* Cl_i defect in amorphous Ga-Zn oxide, cation ratio Ga:Zn = 1:2, at a site where it rests at charge -1 as a chloride ion, with Cl bonded to Zn at 2.41 Å, Zn at 2.42 Å, Zn at 2.47 Å, Fermi level at the conduction band minimum, against ½Cl2: HISS (remark: a learned potential made the glass; not checked against measurements; one site in one model) formation energy (charge -1) -2.27 eV
* Ru(101̄1) with adsorbed CCOH: RPBE//rev-vdW-DF2 (remark: the same calculation in rev-vdW-DF2 missed its lab check) formation energy (against CH4(g), H2O(g) and H2(g)) 2.98 eV
* cyclo-C(CH₂CH₃)CH₂CH₂CH₂CH₂ adsorbed on Rh(111): rev-vdW-DF2 (remark: this method missed its lab check) formation energy (against CH4(g) and H2(g)) 4.45 eV
* Mo(110) with adsorbed CH₃C(CH₂)(CH₃)N: rev-vdW-DF2 (remark: this method missed its lab check) formation energy (against CH4(g), NH3(g) and H2(g)) 1.12 eV
* F on O's site in amorphous InGaZnO4 of low density (5.53 g/cm³), at an O site originally bonded to Ga at 1.83 Å, Zn at 1.98 Å, In at 2.16 Å, Zn at 2.49 Å, Fermi level at the conduction band minimum, against ½F2 and ½O2: HSE06 (relaxed in HSE06) (remark: a learned potential made the glass; not checked against measurements; one site in one model; in a larger cell the conduction band may take its electrons) formation energy (charge -1) 0.52 eV
* Ir(cyclo[CH2CHCHCHCHCH])(EtCp) adsorbed on Ir(111): RPBE//rev-vdW-DF2 (remark: the same calculation in rev-vdW-DF2 missed its lab check) formation energy (against Ir(s), CH4(g) and H2(g)) 15.27 eV